Calculated properties

With DFT-r2SCAN, we obtain for silver substituting for platinum in Hf2MoPt (space group Fm-3m) (1-in-8 replacement) a lattice constant a of 6.580 angstrom, an average of the 8 shortest interatomic distances from the doping site of 2.872 angstrom and a change in average atomic volume of 0.542 %.
Calculations on MgLaNO (space group Pmc2_1) with DFT-r2SCAN yield a lattice constant a of 3.979 angstrom, a unit cell dimension b of 6.030 angstrom and a c of 5.466 angstrom.
With r2SCAN+rVV10, we obtain for Sn2Ge2SeSTe2 (space group Pm) a lattice constant a of 4.714 angstrom, a unit cell dimension b of 4.066 angstrom, a c of 11.33 angstrom, a mass density of 5.725 g cm⁻³, a mean NN distance of 2.672 angstrom and a nearest-neighbor distance averaged over S atoms of 2.524 angstrom.
Calculations on TaPd5Al (space group P4/mmm) with DFT-r2SCAN yield a lattice constant a of 3.985 angstrom and a c of 6.865 angstrom.